Crystal & Space group & System & Functional & Result \\
\hline
Cd4HgTe2Se3 & Cm & +3% biaxial strain in the (100) plane & SevenNet-l3i5 (machine-learned potential) & energy relative to the unstrained cell 11.16 meV/atom; mean in-plane stress, positive in tension 1.799 GPa \\
MoCu3 & Pmmn & - & PBEsol & density of states within about 0.2 eV of the Fermi level 0.857 states/eV per atom \\